[Boltzmann equation in r2SCAN, with Hg's mass set to 112.4] rhombohedral ordered Hg0.5Zn0.5Se0.5S0.5 (R3m), temperature: 300, mass of: Hg, mass: 112.4: mean lattice thermal conductivity at 300 K by the Boltzmann equation in r2SCAN, with one element's mass changed = 2.27 W/(m K), lattice thermal conductivity in its best direction at 300 K by the Boltzmann equation in r2SCAN, with one element's mass changed = 2.49 W/(m K), lattice thermal conductivity in its worst direction at 300 K by the Boltzmann equation in r2SCAN, with one element's mass changed = 1.84 W/(m K), ratio of the best direction's lattice thermal conductivity to the worst's at 300 K by the Boltzmann equation in r2SCAN, with one element's mass changed = 1.36, mean lattice thermal conductivity with one isotope of each element at 300 K by the Boltzmann equation in r2SCAN, with one element's mass changed = 2.30 W/(m K), mean width of the phonons, as a share of their frequency, at 300 K by the Boltzmann equation in r2SCAN, with one element's mass changed = 4.59 %
[Boltzmann equation in r2SCAN+rVV10] Ag2SnTe2Se (Cmc21): mean width of the phonons, as a share of their frequency, at 300 K by the Boltzmann equation in r2SCAN = 8.00 %
[r2SCAN] Pt2B (P63/mmc): volume = 12.8 Å³ per atom
[HSE06] tetragonal Bi2 Br1 O4 Pr1 (P4/mmm) (remark: 4f levels left out): calculated band gap = 2.04 eV
[HSE06] monoclinic Au1 Cl4 K5 (C2/m): calculated least direct gap = 3.96 eV
[r2SCAN] MgCdGe2P4 (I-4): density = 3.79 g/cm³, energy above competing phases = 0 meV/atom, cohesive energy = 3.30 eV/atom
[r2SCAN] defect chalcopyrite zinc indium selenide, (101) face: surface energy = 0.55 J/m²
[r2SCAN] YCuOSe (P4/nmm): bulk modulus = 91 GPa
[HSEsol] monoclinic Ba5 Bi2 O2 (Cc): energy of formation = -1.84 eV per atom
[r2SCAN] orthorhombic neodymium(III) sulfide (Pnma): bulk modulus = 80 GPa
[PBEsol] InSn2Te3 (P-3m1): net moment = 0.00 μB per atom
[r2SCAN] post-perovskite CaRhO3: shear modulus = 85 GPa, Young's modulus = 219 GPa